Calculated properties

| compound | case | method | remark | thermochemical threshold at 0 K [eV] |
|---|---|---|---|---|
| fragmentation of gaseous ZrF$_{2}$(OH) into ZrF$_{2}$ and OH⁻ upon electron capture | - | B2GP-PLYP-D3(BJ)//ωB97X-D3(BJ) | not checked against measurements; a ground state's spin is unsure | 4.05 |
| RhO⁺ + F + 2e⁻ channel in electron ionization of gaseous RhOF | - | PBE0-D3(BJ)//ωB97X-D3(BJ) | not checked against measurements | 12.73 |
| the gas-phase dissociative ionization e⁻ + CHF2OCH3 → CHF2O + CH3⁺ + 2 e⁻ | parent molecule: difluoromethyl methyl ether | PBE0-D3(BJ)//ωB97X-D3(BJ) | - | 13.73 |
| dissociative ionization of gaseous CClBr into CBr + Cl⁺ + 2 e⁻ by electron impact | - | ωB97M-V//ωB97X-D3(BJ) | - | 16.42 |
| the gas-phase dissociative electron attachment e⁻ + TeH(SMe) → TeH⁻ + SMe | - | ωB97M-V//ωB97X-D3(BJ) | not checked against measurements | 0.04 |
| the gas-phase dissociative ionization e⁻ + Cu(OAc) → Cu⁺ + OAc + 2 e⁻ | - | PBE0-D3(BJ)//ωB97X-D3(BJ) | not checked against measurements | 11.16 |
| the gas-phase dissociative ionization e⁻ + SiF2(OSiH3) → SiF(OSiH3)⁺ + F + 2 e⁻ | - | ωB97M-V//ωB97X-D3(BJ) | not checked against measurements | 13.89 |
| gas-phase dissociative ionization e⁻ + GeMe → Ge + CH3⁺ + 2 e⁻ | - | B2GP-PLYP-D3(BJ)//ωB97X-D3(BJ) | not checked against measurements; an atom's spin-orbit lowering may be too small | 12.34 |
| CHBrI⁻ formation by electron attachment to gas-phase CHClBrI with loss of a neutral chlorine atom | - | B2GP-PLYP-D3(BJ)//ωB97X-D3(BJ) | not checked against measurements | 1.36 |
| dissociative ionization of gaseous SnCl$_{3}$Br into SnCl$_{3}$ + Br⁺ + 2 e⁻ by electron impact | - | CCSD(T)//ωB97X-D3(BJ) | not checked against measurements | 14.73 |
| gas-phase DEA channel TeH(CH=CH2) + e⁻ → C$_{2}$H$_{3}$⁻ + TeH | - | PBE0-D3(BJ)//ωB97X-D3(BJ) | not checked against measurements | 2.05 |
| gas-phase dissociative electron attachment e⁻ + WCl5(OiPr) → WCl5⁻ + OiPr | - | PBE0-D3(BJ)//ωB97X-D3(BJ) | not checked against measurements | -0.43 |